{"compound": "C8H6Br2O", "space_group": "P2_12_12_1, #19", "method": "r2SCAN+rVV10", "number of 4p electrons per bromine atom in filled states": 5.0, "occupied Br 4p band centre relative to the VBM [eV]": -1.64}
{"compound": "Cs3Ca2H7", "space_group": "I4/mmm, #139", "method": "r²SCAN", "energy separation between the two highest valence bands [eV]": 0.01}